Computed values

- TaMo4 (#166): LDA density of states within about 0.2 eV of the Fermi energy 0.500 states/eV per atom
- W (Pm-3n), +1.2% biaxial strain in the (110) plane: GGA-PBEsol density of states within about 0.2 eV of the Fermi energy 0.316 states/eV per atom, E_strained − E_unstrained 7.378 meV per atom, ⟨σ∥⟩ (tension positive) 6.097 GPa
- NiCuAl (#74): optB86b-vdW density of states within about 0.2 eV of the Fermi energy 0.483 states/eV per atom
- MgIr2Sn2 (#164): MS0 density of states within about 0.2 eV of the Fermi energy 0.392 states/eV per atom